First-principles data

We ran DFT (r2SCAN) on CoCuIrNi (P3m1) and found that its atomic volume is 12.2 Å3/atom.
When ordered Sr$_{0.5}$Ca$_{0.5}$PbTe$_{2}$ (Cmmm) is calculated with hybrid DFT (HSE06), the atomic volume is 34.8 Å3/atom.